DFT (PBEsol) gives diffusion of the interstitial B along the (112)[1-10] symmetric tilt grain boundary in C11b WSi2 (remark: not checked against measurements) a segregation energy from the same defect in bulk WSi2 (negative if bound) of -1.99 eV.